compound	space group	functional	result
NaICl$_6$	C2/c, No. 15	r2SCAN+rVV10	occupation n_5p per I atom 3.3; occupation n_3p per Cl atom 5.4; barycentre of the filled part of the Cl 3p band referenced to the valence band edge E$_v$ -1.61 eV
LaPt$_3$Si	I4mm, No. 107	r2SCAN	occupation n_3p per Si atom 2.7; Si 3p-band center vs. E$_F$ (occupied states) -4.65 eV
Mn3YGe2	C2/m, no. 12	r2SCAN	occupation n_4d per Y atom 2.2; Y 4d-band center vs. E$_F$ (occupied states) -2.57 eV; occupation n_3d per Mn atom 5.6; Mn 3d-band center vs. E$_F$ (occupied states) -3.21 eV; occupation n_4s per Ge atom 1.4; Ge 4s-band center vs. E$_F$ (occupied states) -9.29 eV
BaSrPd$_2$As$_2$	P$\bar{3}$m1, No. 164	r2SCAN+rVV10	occupation n_4p per As atom 4.2; As 4p-band center vs. E$_F$ (occupied states) -2.35 eV